Computed values

corundum (Al$_2$O$_3$), cobalt on the aluminum site, charge -1, spin 3/2, about C3 symmetry, nucleus: Al with 6 O at 1.83 to 2.02 Å, 2.78 Å from the atom with the most spin, mean of 3 alike; r2SCAN on HSE06 geometries; ²⁷Al C$_Q$: 1.76 MHz; spin-up minus spin-down electron count in the atom's Voronoi cell: -0.001 electrons
AlN, beryllium on the aluminum site adjacent to interstitial hydrogen, charge -1, spin 1/2, about Cs symmetry, nucleus: Al with 4 N at 1.87 to 1.90 Å, 4.0 Å from the atom with the most spin; PBEsol on HSE06 geometries (remark: this charge is never the stable one); ²⁷Al C$_Q$: 1.99 MHz; spin-up minus spin-down electron count in the atom's Voronoi cell: 0.011 electrons